Simulation summary

C diffusion along the Σ5(210)[001] STGB in fcc Au
functional: r2SCAN meta-GGA
remark: this method missed its lab check
barrier to interstitial diffusion of C along [001]: 0.37 eV
barrier to interstitial diffusion of C along [1-20]: 0.42 eV